r2SCAN meta-GGA predicts that Sc2Pt2Ge3 (space group Cmcm) has a Re(ε) at 633 nm of 7.1 and an imaginary relative permittivity (2nk) at 633 nm of 24.

r2SCAN meta-GGA predicts that cubic ordered Ta₀.₅Nb₀.₅Fe (space group Fm3̄m, cubic) has a Re(ε) at 633 nm of 2.7 and an imaginary relative permittivity (2nk) at 633 nm of 23.

r2SCAN meta-GGA predicts that orthorhombic Y₂NiCu (space group Amm2, orthorhombic) has a Re(ε) at 633 nm of -4.5 and an imaginary relative permittivity (2nk) at 633 nm of 16.

r2SCAN meta-GGA predicts that orthorhombic HfRuRhZn (space group Pmmm, orthorhombic) has a Re(ε) at 633 nm of 13 and an imaginary relative permittivity (2nk) at 633 nm of 14.

r2SCAN meta-GGA gives La2Ni2Cu3 (space group C2/m) a Re(ε) at 633 nm of -4.7 and an imaginary relative permittivity (2nk) at 633 nm of 19.

r2SCAN+rVV10 predicts that trigonal Cr₃Se₄ (space group P3̄m1, trigonal) has a Re(ε) at 633 nm of 4.9 and an imaginary relative permittivity (2nk) at 633 nm of 6.3.

r2SCAN meta-GGA predicts that hexagonal NdCrGe₃ (space group P6₃/mmc, hexagonal) has a Re(ε) at 633 nm of 12 and an imaginary relative permittivity (2nk) at 633 nm of 27.

r2SCAN meta-GGA predicts that tetragonal Ti₅Zn₂Sn (space group I4/mmm, tetragonal) has a Re(ε) at 633 nm of 0.31 and an imaginary relative permittivity (2nk) at 633 nm of 18.

r2SCAN meta-GGA predicts that CaUP2 (space group R-3m) has a Re(ε) at 633 nm of 8.0 and an imaginary relative permittivity (2nk) at 633 nm of 12.

r2SCAN meta-GGA predicts that tetragonal FeIr₃Al₂ (space group P4/mmm, tetragonal) has a Re(ε) at 633 nm of 8.2 and an imaginary relative permittivity (2nk) at 633 nm of 17.

r2SCAN meta-GGA gives Ba2SrCaAg (space group P4/mmm) a Re(ε) at 633 nm of -7.0 and an imaginary relative permittivity (2nk) at 633 nm of 5.4.

r2SCAN meta-GGA predicts that Ca3Pd2Ge3 (space group Cmcm) has a Re(ε) at 633 nm of 2.8 and an imaginary relative permittivity (2nk) at 633 nm of 14.